| crystal | symmetry | theory | energy of formation [eV/atom] |
|---|---|---|---|
| PtCu2Al | F-43m | r²SCAN | -0.49 |